## PbGaI5 in I-4
r2SCAN+rVV10 results
net magnetic moment: 0.00 μB/atom

## hexagonal UMoB₄ in P6/mmm, hexagonal
r²SCAN results
net magnetic moment: 0.21 μB/atom

## hexagonal Cs₃In₂Br₉ in P6₃/mmc, hexagonal
r2SCAN+rVV10 results
net magnetic moment: 0.00 μB/atom

## Rb2NaInF6 in Fm-3m
HSE results
net magnetic moment: 0.00 μB/atom

## rhombohedral CaGaBr₃ in R3̄, rhombohedral
vdW-DF3-opt2 results
net magnetic moment: 0.00 μB/atom

## orthorhombic NbCO₄ in Cmm2, orthorhombic
r2SCAN+D4 results
net magnetic moment: 0.00 μB/atom

## Cs2Zn2AsP in P-6m2
r2SCAN+rVV10 results
net magnetic moment: 0.00 μB/atom

## triclinic Li₃FeMoO₅ in P1̄, triclinic
r²SCAN results
net magnetic moment: 0.40 μB/atom